First-principles data

## Hf2Nb2WC5 (R3m), +1.6% biaxial strain in the (0001) plane, other dimensions held
DFT-HSE06 results
calculated band gap: 0.00 eV

## HfTa2TiO8 (P2/m)
TASK results
magnetic moment: 0.17 μB per atom

## BaSrScRuO₆ (F4̄3m, cubic)
DFT-r2SCAN results
remark: not the ground state
magnetic moment: 0.30 μB per atom

## Ir₃Pd₂Cu (P3̄m1, trigonal), at 3 GPa
DFT-HSE06 results
calculated band gap: 0.00 eV

## ordered Si₀.₅Sn₀.₅ (P4₁22, tetragonal), +5.4% shear strain between [100] and [001]
rVV10 results
energy relative to the unstrained cell: 8.938 meV/atom
shear stress: 1.923 GPa

## C₂₂H₂₄S₂ (P1̄, triclinic), at 0.5 GPa
GAM results
remark: doubtful
hole mass (harmonic mean over directions): 3.640 m_e

## high-temperature hexagonal BaAl₂O₄, +2.4% biaxial strain in the (0001) plane
DFT-HSE06 results
lattice constant a: 5.334 Å
lattice constant c: 8.802 Å
density: 3.909 g/cm³
mean distance to the nearest neighbour: 1.919 Å
shortest distance from Al to its first shell of neighbours: 1.734 Å
longest distance from Al to its first shell of neighbours: 1.766 Å
observed: unstrained BaAl2O4 (P63): density = 3.99 g/cm³; unstrained BaAl2O4 (hexagonal, P6322): a = 5.218 Å (subcell; superstructure doubles a, X-ray diffraction)

## GaSiSbN₄ (R3, rhombohedral)
DFT-HSE06 results
calculated smallest direct gap: 2.967 eV
hole mass (harmonic mean over directions): 1.454 m_e

## NaAgI₆ (P1̄, triclinic)
DFT-HSE06 results
electron effective mass: 1.14 electron masses

## MgSn2Se3 (Immm)
DFT-PBEsol results
formation energy: -0.68 eV per atom

## NbCr₄Al₃ (P4/mmm, tetragonal)
DFT-PBEsol results
lowest optical phonon at the zone centre (negative if imaginary): 115.9 cm⁻¹

## LiAgC₂ (P6̄m2, hexagonal), -1.5% biaxial strain in the (0001) plane
MN15-L results
electron effective mass: 0.34 electron masses